First-principles data

Crystal	Theory	Remark	Segregation energy from the energetically most favorable site in bulk ruthenium (negative if exothermic) [eV]
B diffusion along the Σ7 (21-30)[0001] symmetric tilt grain boundary in hcp Ru	RPBE	the same calculation in r2SCAN missed its lab check	-1.76